- 180° ferroelectric domain wall parallel to (010) in the polar orthorhombic (Pca2_1) phase of ZrO₂, tetragonal pattern preserved, polar layers shifted by one half of the cell, strained +1% biaxially across the polar axis: r2SCAN+rVV10 mean Zr bond length inside a domain 2.170 Å, average length of the bonds formed by Zr at the domain boundary 2.207 Å, average bond distance around Zr in the transition state of domain-wall migration 2.255 Å